formula  space group  system  experiment  theory  result
rhombohedral Y₂Co₃Si  R3̄m  -  -  PBEsol  calculated density 7.20 g/cm3; energy above the lowest-energy combination of other phases 38 meV/atom; total DOS at the Fermi energy 0.92 per eV per atom
GeS2F12  Pnnm  -  -  r²SCAN+rVV10  calculated density 2.91 g/cm3; energy above the lowest-energy combination of other phases -17 meV/atom; cohesive energy per atom 3.49 eV atom⁻¹
hexagonal lithium iodide  P6₃mc  -  LiI (Fm-3m): cohesive energy 529 kJ/mol (heats of formation); LiI (NaCl structure, Fm-3m): density 4.061 g/cm³ (298 K, X-ray density, X-ray diffraction)  r²SCAN+rVV10  calculated density 3.46 g/cm3; energy above the lowest-energy combination of other phases -937 meV/atom; cohesive energy per atom 2.90 eV atom⁻¹
tetragonal CaSnSe₂  P4/mmm  -  -  r2SCAN  calculated density 4.90 g/cm3; energy above the lowest-energy combination of other phases 24 meV/atom; cohesive energy per atom 3.96 eV atom⁻¹; total DOS at the Fermi energy 0.00 per eV per atom
antiperovskite Ca₃SnO  -  -  -  r²SCAN+rVV10  calculated density 3.83 g/cm3; energy above the lowest-energy combination of other phases -68 meV/atom; cohesive energy per atom 4.44 eV atom⁻¹
trigonal Ti₂GeO₆  P321  spin polarisation off  -  r2SCAN  calculated density 4.90 g/cm3; cohesive energy per atom 6.16 eV atom⁻¹
Fe2NiPt4Cu  P4mm  -  -  r2SCAN  calculated density 15.47 g/cm3; energy above the lowest-energy combination of other phases 64 meV/atom; cohesive energy per atom 5.33 eV atom⁻¹; total DOS at the Fermi energy 0.64 per eV per atom
HfZr3N  Pmn21  -  -  r2SCAN  calculated density 8.06 g/cm3; energy above the lowest-energy combination of other phases 17 meV/atom; cohesive energy per atom 6.47 eV atom⁻¹; total DOS at the Fermi energy 0.61 per eV per atom
La31Cr  Pm-3m  -  -  r2SCAN  calculated density 6.07 g/cm3; cohesive energy per atom 3.89 eV atom⁻¹; total DOS at the Fermi energy 1.13 per eV per atom
monoclinic AuTa₃O₈  P2₁/c  -  -  r2SCAN  calculated density 9.46 g/cm3; energy above the lowest-energy combination of other phases 109 meV/atom; cohesive energy per atom 6.77 eV atom⁻¹
orthorhombic Fe₅Ga₃  Cmmm  -  -  r²SCAN+rVV10  calculated density 8.07 g/cm3; energy above the lowest-energy combination of other phases 27 meV/atom; cohesive energy per atom 4.32 eV atom⁻¹; total DOS at the Fermi energy 0.37 per eV per atom
tetragonal La₅ZnTe₄  I4/m  -  -  r²SCAN+rVV10  calculated density 6.36 g/cm3; energy above the lowest-energy combination of other phases 11 meV/atom; cohesive energy per atom 4.81 eV atom⁻¹; total DOS at the Fermi energy 0.49 per eV per atom
EuAg4Ga  P-6m2  -  -  r2SCAN  calculated density 8.67 g/cm3; energy above the lowest-energy combination of other phases 40 meV/atom; cohesive energy per atom 2.96 eV atom⁻¹; total DOS at the Fermi energy 0.40 per eV per atom
Ti2VO4  P-1  -  -  r²SCAN+U  calculated density 4.32 g/cm3; energy above the lowest-energy combination of other phases 153 meV/atom; total DOS at the Fermi energy 0.03 per eV per atom
monoclinic Ag₂HgGeTe₃Se  Cm  -  -  r²SCAN+rVV10  calculated density 6.60 g/cm3; energy above the lowest-energy combination of other phases 27 meV/atom; cohesive energy per atom 2.79 eV atom⁻¹
tetragonal SrPdF₄  I4/mcm  -  density 5 g/cm³ (KBrF4 type, X-ray)  PBEsol  calculated density 5.00 g/cm3; energy above the lowest-energy combination of other phases -7 meV/atom
trigonal ordered CdTe₀.₈Se₀.₂  P3m1  -  -  r²SCAN+rVV10  calculated density 5.74 g/cm3; energy above the lowest-energy combination of other phases 14 meV/atom; cohesive energy per atom 2.48 eV atom⁻¹
orthorhombic BaAu₂P₄  Fddd  -  -  r2SCAN  calculated density 6.67 g/cm3; energy above the lowest-energy combination of other phases -40 meV/atom; cohesive energy per atom 3.79 eV atom⁻¹
orthorhombic Ti₃N₂  Immm  -  -  r²SCAN+rVV10  calculated density 5.06 g/cm3; energy above the lowest-energy combination of other phases 5 meV/atom; cohesive energy per atom 6.60 eV atom⁻¹; total DOS at the Fermi energy 0.46 per eV per atom
HfSbTe  Immm  -  -  r²SCAN+rVV10  calculated density 9.45 g/cm3; energy above the lowest-energy combination of other phases -22 meV/atom; cohesive energy per atom 4.76 eV atom⁻¹; total DOS at the Fermi energy 0.15 per eV per atom
cubic Ca₆TaO₈  Fm3̄m  -  -  r2SCAN  calculated density 4.28 g/cm3; energy above the lowest-energy combination of other phases 77 meV/atom; cohesive energy per atom 6.03 eV atom⁻¹; total DOS at the Fermi energy 0.31 per eV per atom
FeB-type MnB  Pnma  -  density 6.45 g/cm³ (FeB type, directly measured, not X-ray, direct density measurement)  r2SCAN  calculated density 6.56 g/cm3; energy above the lowest-energy combination of other phases -81 meV/atom; cohesive energy per atom 5.18 eV atom⁻¹; total DOS at the Fermi energy 0.19 per eV per atom
triclinic Ca₇Nb₈VF₄₈  P1̄  -  -  r2SCAN  calculated density 3.01 g/cm3; energy above the lowest-energy combination of other phases 29 meV/atom; cohesive energy per atom 5.33 eV atom⁻¹
rhombohedral NaPrTe₂  R3̄m  -  -  r²SCAN+rVV10  calculated density 5.19 g/cm3; energy above the lowest-energy combination of other phases -69 meV/atom